## MgCd₄S₄Te (R3m), [0001] axis strained uniaxially by -1.2%
MACE-MPA-0 (machine-learned potential) results
mean atomic volume: 27.4 A^3/atom

## Y₂S₂Se (Immm)
DFT-PBEsol results
polycrystalline shear modulus in the Voigt-Reuss-Hill approximation: 26.24 GPa
E_Hill: 67.75 GPa
ω_max(Γ) of the simulation cell: 305.1 1/cm
Poisson's ratio νH in the Hill approximation: 0.291
speed of sound (longitudinal, polycrystalline): 4.723 km/s
polycrystalline shear wave velocity: 2.564 km/s